Simulation summary

Formula  Symmetry  Method  Remark  E_form [eV atom⁻¹]  experiment
MoPdTe4  P21/c  DFT-PBEsol  -  -0.20  -
SrCaTiO4  Cmcm  MACE-MPA-0 (machine-learned potential)  -  -3.19  -
CsCrP2S7  C2  DFT-r2SCAN  -  -0.77  -
PdTa2O6  P-421m  DFT (LDA)  doubtful: it includes the strain energy of another functional's geometry  -2.46  -
Ge3SiC  Cm  DFT-PBEsol  -  0.35  -
ordered Ga0.6In0.4P0.4Sb0.6  I-4m2  rMS-RPBEl  doubtful: it includes the strain energy of another functional's geometry  -0.13  -
InGaAs2  Pmm2  DFT-HSE06  doubtful: it includes the strain energy of another functional's geometry  0.05  -
TiB12  Fm-3m  RPA@r²SCAN  -  -0.09  -
K3In2Br5  I4/mmm  MACE-MPA-0 (machine-learned potential)  -  -1.46  -
1T-NbS2  -  rVV10  -  -1.15  NbS2 (phase not stated): formation enthalpy = -356 kJ/mol, or -1.23 eV/atom (298.15 K)
Ir2P3N  P21  BLYP  doubtful: it includes the strain energy of another functional's geometry  -0.21  -
SrHfSe3  Amm2  DFT-r2SCAN  -  -1.69  -
In4N2AsSb  P3m1  WC  doubtful: it includes the strain energy of another functional's geometry  0.21  -
TiReSe2Te2  C2/m  DFT (LDA)  doubtful: it includes the strain energy of another functional's geometry  -0.44  -
Ni2CuSn  P4/mmm  DFT (LDA)  -  -0.16  -
Na4GaBr5  C2/m  PET-OMat-S (machine-learned potential)  -  -1.48  -
TaCrAl6  P4/mmm  RPA@PBEsol  doubtful: it includes the strain energy of another functional's geometry  -0.24  -
Ge4P5N3  R3  SCAN  doubtful: it includes the strain energy of another functional's geometry  0.25  -
PtCoNi4  Pmmm  MACE-MPA-0 (machine-learned potential)  -  -0.03  -
MoPd2Cu  I4/mmm  r²SCAN-L  doubtful: it includes the strain energy of another functional's geometry  0.08  -
MgSn2Bi2  Cmc21  DFT-r2SCAN  doubtful: it includes the strain energy of another functional's geometry  0.03  -
CuInSn  F-43m  DFT-r2SCAN  -  -0.01  -
PtZrMoSe6  P3m1  r²SCAN+SOC  doubtful: it includes the strain energy of another functional's geometry  -0.77  -
HfMoS2Te2  P-6m2  DFT (LDA)  -  -0.92  -